Simulation summary

compound & system & theory & remark & segregation energy from its most stable site in bulk RuAl (negative if bound) (mean per solute atom) [eV] \\
\hline
S-decorated 52.2° Σ75 (3 $\bar{4}$ 0)/(2 $\bar{1}$1 10) asymmetric GB of CsCl-structured RuAl & lowest configuration found in the search, areal density 3.0 solute atoms/nm² & RPBE & not checked against measurements; the solute changed the boundary's structure & -3.57 \\